First-principles data

| compound | space group | method | bulk elastic modulus [GPa] |
|---|---|---|---|
| ZrGeSi2O8 | C2 | MACE-MPA-0+D3(BJ) (machine-learned potential) | 12 |
| HfZn3 | Pm-3m | DFT (PBEsol) | 116 |
| Co2Ni3Si10 | I4/mmm | DFT (PBEsol) | 176 |
| CsCl-type rhodium aluminide | - | r2SCAN meta-GGA | 216 |